Simulation summary

CHCOH adsorbed on the Cu(111) surface; rev-vdW-DF2; shortest bond from adsorbate C to surface Cu 2.02 Å; C-H bond length within the adsorbate 1.10 Å; C-C bond length within the adsorbate 1.39 Å; C-O bond length within the adsorbate 1.37 Å; O-H bond length within the adsorbate 0.97 Å